| compound | system | method | remark | activation barrier from the adsorbed state [eV] | apparent activation energy relative to the separated reactants [eV] |
|---|---|---|---|---|---|
| clean (110) facet of W | reaction SiH3(NiPr2) → SiH3* + NiPr2* (SiH3(NiPr2) = (diisopropylamino)silane), 1.13 nm² of surface per supercell | r2SCAN+rVV10 | this method missed its lab check on barriers | 0.57 | -3.14 |